Computed values

* Y₂FeAu in P4/mmm, -0.75% (001) biaxial strain: PBEsol+DMFT max. long-lived d moment (PM state) 0.773 μB, largest unscreened (instantaneous) d-shell local moment 1.879 μB, effective mass enhancement 1.632
* FeCo2Ge in P4/mmm, +1.6% biaxial strain in the (001) plane: PBEsol+DMFT max. long-lived d moment (PM state) 2.479 μB, largest unscreened (instantaneous) d-shell local moment 2.695 μB
* W₂CrSe₄Te₂ in P3m1: PBEsol+DMFT max. long-lived d moment (PM state) 0.197 μB, largest unscreened (instantaneous) d-shell local moment 2.132 μB
* TiGaBr₆ in R3̄: PBEsol+DMFT max. long-lived d moment (PM state) 0.386 μB, largest unscreened (instantaneous) d-shell local moment 1.451 μB, effective mass enhancement 1.367
* IrRu7 in Fm-3m, on the lattice of IrNi7: PBEsol+DMFT max. long-lived d moment (PM state) 0.078 μB, largest unscreened (instantaneous) d-shell local moment 1.531 μB, effective mass enhancement 1.127
* VTa₈ in I4/mmm: PBEsol+DMFT max. long-lived d moment (PM state) 0.576 μB, largest unscreened (instantaneous) d-shell local moment 1.942 μB, effective mass enhancement 1.103
* SnV2S5Te in P3m1: PBEsol+DMFT max. long-lived d moment (PM state) 0.648 μB, largest unscreened (instantaneous) d-shell local moment 1.911 μB, effective mass enhancement 1.622
* Mn₆FeInO₂ in Fm3̄m, -3.6% (001) biaxial strain: PBEsol+DMFT max. long-lived d moment (PM state) 3.645 μB, largest unscreened (instantaneous) d-shell local moment 3.780 μB
* SnTiSSe3 in Pm: PBEsol+DMFT max. long-lived d moment (PM state) 0.000 μB, largest unscreened (instantaneous) d-shell local moment 1.437 μB, effective mass enhancement 1.021
* FeNi₅As in P4/mmm, external pressure of 2.5 GPa: PBEsol+DMFT max. long-lived d moment (PM state) 2.680 μB, largest unscreened (instantaneous) d-shell local moment 2.853 μB
* Na₃Mn₂AsO₆ in C2/m: PBEsol+DMFT max. long-lived d moment (PM state) 4.842 μB, largest unscreened (instantaneous) d-shell local moment 4.858 μB
* Fe₄Pt₅Ni in P4/mmm: PBEsol+DMFT max. long-lived d moment (PM state) 2.663 μB, largest unscreened (instantaneous) d-shell local moment 2.871 μB